First-principles data

| formula | symmetry | case | method | remark | result |
|---|---|---|---|---|---|
| antifluorite Mg2Si | - | (110) surface, 8.9 Å thick film | RPBE | - | valence band maximum below the vacuum level 3.8 eV |
| VTiO4 | Cmmm | (100) surface, 13.0 Å thick film | DFT-PBE | - | average nearest-neighbour interatomic distance 1.845 Å; film thickness (nucleus to nucleus) 12.80 Å; shortest interatomic distance 1.749 Å |
| Mn2NiZn | P4/mmm | - | DFT-PBEsol | - | magnetic moment per atom 1.8 μ_B/atom |
| RuGe | Pm-3m | (110) surface, 17.0 Å film | DFT-r2SCAN | - | average nearest-neighbour interatomic distance 2.560 Å; film thickness (nucleus to nucleus) 15.12 Å; shortest interatomic distance 2.488 Å |
| ZrTiSi2 | Pmc21 | - | PET-MAD-S 1.6 (machine-learned potential) | - | mean atomic volume 16 A^3/atom |
| Hg3Cd2SeTe4 | Cm | - | PET-OMat-S (machine-learned potential) | - | enthalpy of formation -0.3 eV per atom |
| NbVC2 | R-3m | neutral Nb-site vacancy, 28-atom host supercell | DFT-PBEsol | - | average outward movement of the atoms coordinating the defect site -0.008 Å; maximum host-atom displacement Δr_max 0.125 Å |
| In2SeS | Cm | two-dimensional (2D) nanosheet, 1 monolayer | PBEsol+D3(BJ) | doubtful | CBM depth below vacuum 4.4 eV |
| w-BN | P63mc | (11-20) surface, 3.8 Å film | DFT-PBEsol | - | valence band maximum below the vacuum level 6.3 eV |
| InAlS3 | R3c | - | DFT-PBE | - | lowest ω_opt(Γ) (< 0 if imaginary) 83.04 1/cm |
| WSSe | Cm | two-dimensional (2D) nanosheet, 1 monolayer | DFT (LDA) | - | CBM depth below vacuum 3.9 eV |
| MnFeNi2 | Pmmm | - | optB88-vdW | - | magnetic moment per atom 1.8 μ_B/atom |